DFT results

Cu$_{8}$Sr$_{3}$BaO$_{16}$ (space group Cmmm), temperature: 300 by r2SCAN meta-GGA -> lattice thermal conductivity in its best direction at 300 K by the Boltzmann equation in r2SCAN 26.17 W/(m K), mean lattice thermal conductivity with one isotope of each element at 300 K by the Boltzmann equation in r2SCAN 10.86 W/(m K), share of the heat-carrying phonons' scattering that is by four-phonon collisions at 300 K by the Boltzmann equation in r2SCAN 11 %, free path beyond which half of the heat is carried at 300 K by the Boltzmann equation in r2SCAN 14.0 nm
Na$_{3}$K$_{3}$As$_{2}$ (space group P2$_{1}$/m), temperature: 300 by r²SCAN+rVV10 -> lattice thermal conductivity in its best direction at 300 K by the Boltzmann equation in r2SCAN 0.84 W/(m K), lattice thermal conductivity in its worst direction at 300 K by the Boltzmann equation in r2SCAN 0.67 W/(m K), ratio of the best direction's lattice thermal conductivity to the worst's at 300 K by the Boltzmann equation in r2SCAN 1.26, mean lattice thermal conductivity with one isotope of each element at 300 K by the Boltzmann equation in r2SCAN 0.76 W/(m K), mean width of the phonons, as a share of their frequency, in r2SCAN with dispersion forces at 300 K 6.2 %, share of the lattice thermal conductivity that is tunnelling between modes in r2SCAN with dispersion forces at 300 K 36 %
WNa$_{4}$Cs$_{2}$O$_{6}$ (space group P$\bar{3}$m1), temperature: 300 by r2SCAN meta-GGA -> lattice thermal conductivity in its best direction at 300 K by the Boltzmann equation in r2SCAN 2.26 W/(m K), mean lattice thermal conductivity with one isotope of each element at 300 K by the Boltzmann equation in r2SCAN 2.10 W/(m K), mean width of the phonons, as a share of their frequency, in r2SCAN at 300 K 3.6 %, share of the lattice thermal conductivity that is tunnelling between modes in r2SCAN at 300 K 17 %, share of the heat-carrying phonons' scattering that is by four-phonon collisions at 300 K by the Boltzmann equation in r2SCAN 11 %, free path beyond which half of the heat is carried at 300 K by the Boltzmann equation in r2SCAN 5.0 nm
γ-BeNa$_{2}$F$_{4}$ (space group Pnma) by r2SCAN meta-GGA -> lattice thermal conductivity in its best direction at 300 K by the Boltzmann equation in r2SCAN 3.05 W/(m K), free path beyond which half of the heat is carried at 300 K by the Boltzmann equation in r2SCAN 9.9 nm, mean lattice thermal conductivity with one isotope of each element at 300 K by the Boltzmann equation in r2SCAN 2.56 W/(m K), share of the heat-carrying phonons' scattering that is by four-phonon collisions at 300 K by the Boltzmann equation in r2SCAN 13 %
LaKSe$_{2}$ (space group P6$_{3}$/mmc), temperature: 300 by r²SCAN+rVV10 -> lattice thermal conductivity in its best direction at 300 K by the Boltzmann equation in r2SCAN 5.41 W/(m K), mean lattice thermal conductivity with one isotope of each element at 300 K by the Boltzmann equation in r2SCAN 4.25 W/(m K), share of the heat-carrying phonons' scattering that is by four-phonon collisions at 300 K by the Boltzmann equation in r2SCAN 12 %, free path beyond which half of the heat is carried at 300 K by the Boltzmann equation in r2SCAN 26.6 nm
KIrSe2 (space group R-3m), temperature: 300 by r2SCAN meta-GGA -> lattice thermal conductivity in its best direction at 300 K by the Boltzmann equation in r2SCAN 8.59 W/(m K), mean lattice thermal conductivity with one isotope of each element at 300 K by the Boltzmann equation in r2SCAN 6.58 W/(m K), share of the heat-carrying phonons' scattering that is by four-phonon collisions at 300 K by the Boltzmann equation in r2SCAN 9 %, free path beyond which half of the heat is carried at 300 K by the Boltzmann equation in r2SCAN 27.4 nm
NiLi$_{2}$F$_{6}$ (space group P$\bar{3}$1m), temperature: 300 by r²SCAN+U -> lattice thermal conductivity in its best direction at 300 K by the Boltzmann equation in r2SCAN 3.72 W/(m K), lattice thermal conductivity in its worst direction at 300 K by the Boltzmann equation in r2SCAN 2.85 W/(m K), ratio of the best direction's lattice thermal conductivity to the worst's at 300 K by the Boltzmann equation in r2SCAN 1.31, mean lattice thermal conductivity with one isotope of each element at 300 K by the Boltzmann equation in r2SCAN 3.16 W/(m K), mean width of the phonons, as a share of their frequency, in r2SCAN at 300 K 5.5 %, free path beyond which half of the heat is carried at 300 K by the Boltzmann equation in r2SCAN 7.9 nm
CuLuBaS$_{3}$ (space group Cmcm), temperature: 300 by r²SCAN+rVV10 -> lattice thermal conductivity in its best direction at 300 K by the Boltzmann equation in r2SCAN 5.33 W/(m K), lattice thermal conductivity in r2SCAN with dispersion forces at 300 K in the worst direction 2.39 W/(m K), ratio of the lattice thermal conductivity in r2SCAN with dispersion forces at 300 K in the best direction to that in the worst 2.2, mean lattice thermal conductivity with one isotope of each element at 300 K by the Boltzmann equation in r2SCAN 3.69 W/(m K), mean width of the phonons, as a share of their frequency, in r2SCAN with dispersion forces at 300 K 1.4 %, share of the heat-carrying phonons' scattering that is by four-phonon collisions at 300 K by the Boltzmann equation in r2SCAN 14 %
PtLu$_{2}$O$_{4}$ (space group Cmce), temperature: 300 by r2SCAN meta-GGA -> lattice thermal conductivity in its best direction at 300 K by the Boltzmann equation in r2SCAN 22.46 W/(m K), mean lattice thermal conductivity with one isotope of each element at 300 K by the Boltzmann equation in r2SCAN 17.27 W/(m K), share of the heat-carrying phonons' scattering that is by four-phonon collisions at 300 K by the Boltzmann equation in r2SCAN 4 %, free path beyond which half of the heat is carried at 300 K by the Boltzmann equation in r2SCAN 46.4 nm
Li2Th5As2O8 (space group I4/mmm), temperature: 300 by r2SCAN meta-GGA -> lattice thermal conductivity in its best direction at 300 K by the Boltzmann equation in r2SCAN 10.01 W/(m K), mean lattice thermal conductivity with one isotope of each element at 300 K by the Boltzmann equation in r2SCAN 7.87 W/(m K), share of the heat-carrying phonons' scattering that is by four-phonon collisions at 300 K by the Boltzmann equation in r2SCAN 5 %, free path beyond which half of the heat is carried at 300 K by the Boltzmann equation in r2SCAN 21.2 nm
chalcopyrite ZnGeP2 (space group I-42d), temperature: 300 by r2SCAN meta-GGA -> lattice thermal conductivity in its best direction at 300 K by the Boltzmann equation in r2SCAN 41.61 W/(m K), mean lattice thermal conductivity with one isotope of each element at 300 K by the Boltzmann equation in r2SCAN 45.16 W/(m K), share of the heat-carrying phonons' scattering that is by four-phonon collisions at 300 K by the Boltzmann equation in r2SCAN 8 %, free path beyond which half of the heat is carried at 300 K by the Boltzmann equation in r2SCAN 501.9 nm
CdHg$_{2}$Te$_{2}$I$_{2}$ (space group I2$_{1}$2$_{1}$2$_{1}$), temperature: 300 by r²SCAN+rVV10 -> lattice thermal conductivity in its best direction at 300 K by the Boltzmann equation in r2SCAN 0.25 W/(m K), lattice thermal conductivity in its worst direction at 300 K by the Boltzmann equation in r2SCAN 0.19 W/(m K), ratio of the best direction's lattice thermal conductivity to the worst's at 300 K by the Boltzmann equation in r2SCAN 1.32, mean lattice thermal conductivity with one isotope of each element at 300 K by the Boltzmann equation in r2SCAN 0.22 W/(m K), mean width of the phonons, as a share of their frequency, in r2SCAN with dispersion forces at 300 K 6.4 %, share of the lattice thermal conductivity that is tunnelling between modes in r2SCAN with dispersion forces at 300 K 36 %